[DFT (PBEsol)] HfTi2NbN4 (P-6m2), with the lattice vectors of HfZr2NbN4: average nearest-neighbor distance = 2.230 angstrom, average nearest-neighbor distance at the 6-coordinate Ti site = 2.234 angstrom
[DFT (PBEsol)] ZnO (F-43m), +2.4% uniaxial strain along [110], other dimensions held: average nearest-neighbor distance = 1.985 angstrom, shortest O–X distance (X in the first shell) = 1.985 angstrom, d_max from O to its first coordination shell = 1.988 angstrom
[DFT (PBEsol)] Pt5AlP (P4/mmm), with the lattice vectors of Pt5InP: average nearest-neighbor distance = 2.561 angstrom, average nearest-neighbor distance at the 12-coordinate Al site = 2.807 angstrom
[DFT (PBEsol)] MgPd (Pm-3m), with the lattice vectors of MgAu: average nearest-neighbor distance = 2.822 angstrom, average nearest-neighbor distance at the 8-coordinate Pd site = 2.822 angstrom
[DFT (PBEsol)] yttrium arsenide (Fm-3m), with the lattice vectors of YSb: average nearest-neighbor distance = 3.058 angstrom, average nearest-neighbor distance at the 6-coordinate As site = 3.058 angstrom
[DFT (PBEsol)] LuAl2 (Fd-3m), on the lattice of YAl2: average nearest-neighbor distance = 2.919 angstrom, average nearest-neighbor distance at the 16-coordinate Lu site = 3.273 angstrom
[DFT (r2SCAN)] rubidium silver bismuth chloride (Fm-3m), with the lattice vectors of Cs2AgBiCl6: average nearest-neighbor distance = 2.921 angstrom, average nearest-neighbor distance at the 12-coordinate Rb site = 3.820 angstrom
[DFT (r2SCAN)] BaRh2 (Fd-3m), with the lattice vectors of SrRh2: average nearest-neighbor distance = 2.875 angstrom, average nearest-neighbor distance at the 16-coordinate Ba site = 3.224 angstrom
[DFT (PBEsol)] TaVW2 (P4/mmm), on the lattice of TaNbW2: average nearest-neighbor distance = 2.777 angstrom, average nearest-neighbor distance at the 8-coordinate V site = 2.777 angstrom
[DFT (PBEsol)] rock salt lead selenide (Fm-3m), +2.25% biaxial (001) strain at constant perpendicular cell length: average nearest-neighbor distance = 3.052 angstrom, shortest Pb–X distance (X in the first shell) = 3.052 angstrom, d_max from Pb to its first coordination shell = 3.120 angstrom
[DFT (PBEsol)] 3C-SiC (F-43m), +4.5% uniaxial strain along [111], other dimensions held: average nearest-neighbor distance = 1.901 angstrom, shortest Si–X distance (X in the first shell) = 1.901 angstrom, d_max from Si to its first coordination shell = 1.956 angstrom
[DFT (PBEsol)] TaNbMo (I4mm), on the lattice of TaWMo: average nearest-neighbor distance = 2.725 angstrom, average nearest-neighbor distance at the 14-coordinate Nb site = 2.943 angstrom